At the r²SCAN+SOC level, the Sc₄SbBi₃ (010) surface (P2/c) (film 8.3 angstroms in thickness) shows a surface energy of 0.95 J/m2.

At the PBEsol+DMFT level, Ti substituting for Si in ilmenite-type ZnSiO3 (R-3) (1 in 8) shows a largest lasting moment of a d shell in the paramagnet of 0.000 μB and a largest instantaneous moment of a d shell of 1.161 μB.

At the GGA-PBEsol level, the Ba₂InO₃Cl (100) surface (P4/nmm) (film 6.3 angstroms in thickness) shows an ionization potential of 4.51 eV.

According to GGA-PBEsol, V substituting for Ti (site 3 of 3) in Mg2HfTi3O10 (Cm) (16.7% V) has a net spin moment of the cell of 1 μB and a largest spin moment on one atom of 0.722 μB.

At the HSE level, Fe₂Ga₃ (P3̄m1) shows a density of states within about 0.2 eV of the Fermi level of 0.178 states/eV per atom, a spin polarisation near the Fermi level of -2.17 % and a largest spin moment on one atom of 2.769 μB.

At the r²SCAN+D3(BJ)-ATM+SOC level, the (001) surface of Zr2Pd2Au (Cmcm) (4.9 Å film) (remark: doubtful: it includes the strain energy of another functional's geometry) shows a surface energy of 1.69 J/m2.

At the GGA-PBEsol level, a neutral Sn-on-Ti antisite in TiRh₂Sn (I4/mmm) (32 atoms per supercell) (remark: doubtful: the average over energy may be far from the value at the Fermi level itself, and can even change the other way) shows a density of states within about 0.4 eV of the Fermi level of 0.602 states/eV per atom.

According to GGA-PBEsol, CuPdAu₇ (P312) has a volume of 16.4 Å³/atom.

Experiment gives GaSe (phase not stated) an ionisation energy of 5.4 eV. According to rev-vdW-DF2, a two-dimensional structure of gallium selenide (GaSe) (C2/m) (layer number N = 1) has an ionization potential of 5.71 eV.

According to GGA-PBEsol, the (110) surface of YAg2In (Fm-3m) (7.3 Å film) has a surface energy of 1.17 J/m2.

According to HSE12s, AgNiPtO₄ (Imma) has a largest spin moment on one atom of 1.357 μB.

According to r²SCAN, the CaGa₄ (100) surface (I4/mmm) (film 10.8 angstroms in thickness) has a work function of 3.97 eV.

According to HSE, the CaPtAl (100) surface (P4/nmm) (film 10.5 angstroms in thickness) has a work function of 3.48 eV.

According to r²SCAN+SOC, a neutral Pd-on-Te antisite (4-fold site) in Pd₃Te₈ (R3̄) (Pd-rich case, periodic cell with 33 atoms) (remark: doubtful: it includes the strain energy of another functional's geometry) has a formation energy of 0.27 eV.

At the TM level, VW₂ (I4/mmm) (remark: doubtful: it includes the strain energy of another functional's geometry) shows a formation energy of -0.10 eV/atom.

According to LDA, the TaW₂Mo₈ (001) surface (C2/m) (film 17.8 angstroms in thickness) (remark: doubtful: it includes the strain energy of another functional's geometry) has a surface energy of 3.82 J/m2.

At the MACE-MPA-0 (machine-learned potential) level, BaMg₃Ga₂ (C2/m) shows a formation energy of -0.28 eV/atom.

According to r²SCAN+SOC, a Ga dopant on an Al site (next to 12 Sc) in Sc₅Al₃ (C2/m) (1-in-12 replacement) (remark: doubtful: it includes the strain energy of another functional's geometry) has a substitution energy of -0.32 eV.

At the r²SCAN level, Cu substituting for Ag (site 2 of 2) in Sc3PdAg3O8 (C2/m) (1 in 6) shows a substitution energy of -0.23 eV.

At the r²SCAN+D3(BJ) level, a Sn dopant on a Hf site (site 2 of 2) in Hf₄ZrS₁₀ (P3̄m1) (1-in-12 replacement) shows a lattice constant a of 3.641 Å, a lattice constant c of 29.39 Å, a mean distance from the doped site to its 6 nearest neighbours of 2.565 Å and a change in volume per atom of 0.313 %.

According to HISS, the neutral O interstitial in PtPd₃Al₃Ge (R3) (32 atoms per supercell) has a density of states within about 0.4 eV of the Fermi level of 0.138 states/eV per atom.

At the r²SCAN+SOC level, a neutral Mo-on-W antisite in TiTaWMo (F4̄3m) (32-atom host supercell, chemical potentials taken from the elemental phases) shows a formation energy of -0.30 eV.

At the GGA-PBEsol level, Zr₃TiFe₂As₃ (Amm2) shows a bulk modulus of 161 GPa.

At the r²SCAN level, the (110) surface of nickel monoboride (NiB) (I4₁/amd) (film 4.1 angstroms in thickness) shows a surface energy of 1.59 J/m2.